DFT (PBEsol) run on antiperovskite Sc3InN (space group Pm-3m), uniaxially strained by -1% along [111] finished: frequency of the lowest Γ-point optical mode (negative values denote imaginary frequencies) = 153.1 cm⁻¹
PET-OMat-S (machine-learned potential) run on Mn3CdN (space group Pm-3m), using the Mn3ZnN cell parameters finished: frequency of the lowest Γ-point optical mode (negative values denote imaginary frequencies) = 166.4 cm⁻¹
DFT (PBEsol) run on Ti2TaAl3 (space group P-3m1) finished: frequency of the lowest Γ-point optical mode (negative values denote imaginary frequencies) = 109.9 cm⁻¹, phonon-limited in-plane resistivity ρ_ab at 300 K = 42.04 μΩ·cm, c-axis ρ_e-ph at 300 K = 32.78 μΩ·cm, dimensionless electron–phonon coupling λ_el-ph = 0.412, conduction-electron mean free path at 300 K = 4.204 nm
SevenNet-0 (machine-learned potential) run on BeCdSn2SbAs3 (space group Cm), (001)-plane biaxial strain: -1.2% finished: frequency of the lowest Γ-point optical mode (negative values denote imaginary frequencies) = 44.98 cm⁻¹
DFT (PBEsol) run on Au2CuSn (space group R3m), -1.5% biaxial strain in the (10-10) plane, other dimensions held finished: frequency of the lowest Γ-point optical mode (negative values denote imaginary frequencies) = 87.63 cm⁻¹
DFT (PBEsol) run on HgZn2Te3 (space group Imm2) finished: frequency of the lowest Γ-point optical mode (negative values denote imaginary frequencies) = 30.91 cm⁻¹
PET-OMat-S (machine-learned potential) run on Sn6STe5 (space group P-3m1), (10-10)-plane biaxial strain: -4.5% finished: frequency of the lowest Γ-point optical mode (negative values denote imaginary frequencies) = -52.21 cm⁻¹
PET-OMat-S (machine-learned potential) run on Zr4PtGa (space group I422) finished: frequency of the lowest Γ-point optical mode (negative values denote imaginary frequencies) = 86.82 cm⁻¹
DFT (PBEsol) run on Pb2Zn3Se3Te2 (space group R3m), using the Cd2Zn3Se3Te2 cell parameters finished: frequency of the lowest Γ-point optical mode (negative values denote imaginary frequencies) = -37.25 cm⁻¹
SevenNet-0 (machine-learned potential) run on MgHg2ZnSe4 (space group R3m) finished: frequency of the lowest Γ-point optical mode (negative values denote imaginary frequencies) = 22.10 cm⁻¹
r2SCAN meta-GGA run on CdHg2ZnS4 (space group R3m) finished: frequency of the lowest Γ-point optical mode (negative values denote imaginary frequencies) = 20.74 cm⁻¹
PET-MAD-S 1.6 (machine-learned potential) run on alpha′-Ag3In (space group Pm-3m), +3.38% [001]/[110] shear strain finished: frequency of the lowest Γ-point optical mode (negative values denote imaginary frequencies) = 90.64 cm⁻¹